First-principles data

r²SCAN gives the Li(Ta) defect in Ta in No. 136 (most favorable crystallographically distinct site) a Bader charge of Li of 0.81 e, a magnetic moment of Li of 0 μB, a relaxation volume of -5.7 Å³ and a shortest Li-Ta distance of 2.68 Å.
r²SCAN gives the Li(Hf) defect in B2Hf in No. 191 a Bader charge of Li of 0.88 e, a magnetic moment of Li of 0 μB, a relaxation volume of -2.3 Å³, a shortest Li-B distance of 2.48 Å and a shortest Li-Hf distance of 3.11 Å.